crystal & system & theory & remark & relative energy with respect to the ferroelectric Pca2_1 phase [meV per formula unit] \\
\hline
monoclinic Hf0.75Zr0.25O2, space group P21/c, doped with aluminum (12.5% of cation sites) and containing 3.12% compensating oxygen vacancies & σ = 0, single SQS configuration, Hf21Zr7Al4O62 & HSE06 on r2SCAN+rVV10 geometries & not checked against measurements & -72.7 \\
Hf0.5Zr0.5O2 in the tetragonal P42/nmc phase with 12.5% scandium and 6.25% tungsten substitution on the cation sublattice & σ = 0, single SQS configuration, Hf13Zr13Sc4W2O64 & PBEsol & the same calculation in r2SCAN+rVV10 missed its lab check; the tetragonal cell is distorted, and is tetragonal only on average & 14.7 \\
monoclinic (P21/c) ZrO2 with N on 3.12% of the anion sites and Cl on 3.12% of the anion sites & stress-free, Zr32O60N2Cl2 cell & LDA & not checked against measurements & -47.3 \\
ZrO2 in the tetragonal P42/nmc phase with 6.25% zinc and 6.25% tungsten substitution on the cation sublattice & σ = 0, single SQS configuration, Zr28Zn2W2O64 & PBEsol & the same calculation in r2SCAN+rVV10 missed its lab check & 7.9 \\
Si:Hf0.5Zr0.5O2, tetragonal P42/nmc, 3.12% cation-site substitution with 3.12% O-site vacancies that are not charge-compensated & σ = 0, single SQS configuration, Zr16Hf15SiO62 & r2SCAN & the same calculation in r2SCAN+rVV10 missed its lab check; the tetragonal cell has distorted in this method & 19.4 \\
HfO2 in the antipolar Pbca structure, dual-substituted on the cation sublattice with 9.38% Y and 9.38% V & σ = 0, single SQS configuration, Hf26Y3V3O64 & r2SCAN & not checked against measurements & 24.1 \\
tetragonal (P42/nmc) ZrO2 with Ga on 3.12% of the cation sites and V on 3.12% of the cation sites & stress-free, one quasi-random Zr30GaVO64 cell & r2SCAN+rVV10 & this method missed its lab check & -9.2 \\
monoclinic HfO2, space group P21/c, with Mg on 3.12% and Mo on 3.12% of cation sites & σ = 0, single SQS configuration, Hf30MgMoO64 & HSE06 on r2SCAN+rVV10 geometries & not checked against measurements & -66.2 \\
monoclinic HfO2, space group P21/c, with Sr on 3.12% and Ta on 6.25% of cation sites & σ = 0, single SQS configuration, Hf29Ta2SrO64 & r2SCAN & not checked against measurements & -54.6 \\
monoclinic HfO2, space group P21/c, doped with holmium (12.5% of cation sites) and containing 3.12% compensating oxygen vacancies & σ = 0, single SQS configuration, Hf28Ho4O62 & r2SCAN & not checked against measurements & -35.2 \\
Hf0.75Zr0.25O2 in the tetragonal P42/nmc structure with Ca replacing 6.25% of the cations, charge-balanced by vacancies on 3.12% of the O sites & σ = 0, single SQS configuration, Hf23Zr7Ca2O62 & r2SCAN+rVV10 & this method missed its lab check; the tetragonal cell is distorted, and is tetragonal only on average & -15.5 \\
P42/nmc-phase HfO2 containing La on 12.5% of cation sites and compensating vacancies on 3.12% of O sites, with the dopants filling one adjacent cation plane after another normal to the polar phase's a axis & Hf28La4O62 supercell, cell shape and volume relaxed to zero stress & LDA & the same calculation in r2SCAN+rVV10 missed its lab check; the tetragonal cell is distorted, and is tetragonal only on average & -41.3 \\